Computed values

crystal & case & theory & remark & log10 of the equilibrium fractional coverage by the intact molecule at 250 °C, ignoring reactions \\
\hline
clean Cu(111) & bis(ethylcyclopentadienyl)ruthenium adsorbed on a full inhibitor layer of 1,2,4-triazole (bound by triazole → C2H2N3* + ½ H2; 5.4 per nm²), less one molecule per cell,, 1.48 nm² supercell, gas pressure 10 Pa & transition-state theory on r²SCAN+rVV10 & not checked against measurements; with estimated vibrations & -7.9 \\
0.50 ML O/Mo(110) in the (2×1) phase (3-fold hollow sites) & bis(ethylcyclopentadienyl)ruthenium adsorbed on a full inhibitor layer of aniline (bound by aniline → C6H6N* + ½ H2; 3.9 per nm²), less one molecule per cell,, 1.82 nm² supercell, gas pressure 10 Pa & transition-state theory on rev-vdW-DF2//r²SCAN+rVV10 & not checked against measurements; with estimated vibrations & -9.3 \\